DFT results

Within HSE06, an Os-on-Hf substitution in baddeleyite-type HfO2 (spin-polarized, total moment 3 μB at charge state +1 and 2 μB at charge state 0) (remark: the host also self-traps holes; such energies were too low in their lab check) is found to have an E_em^vert (h⁺ capture, initial q = 0) of 1.84 eV and an E_opt (vertical), hole photoionization to the valence band from charge +1 of 3.51 eV.